{"compound": "WFe2Ni", "space_group": "P4/mmm", "system": "at 2.5 GPa", "method": "DFT-PBEsol", "density of states within about 0.2 eV of the Fermi level [states/eV per atom]": 0.948, "mean Fermi velocity [10⁵ m/s]": 2.434, "spin polarisation near the Fermi level [%]": -20.01, "largest spin moment on one atom [μB]": 0.918}
{"compound": "TiPtAl5", "space_group": "P4/mmm, #123", "method": "mBEEF", "density of states within about 0.2 eV of the Fermi level [states/eV per atom]": 0.446}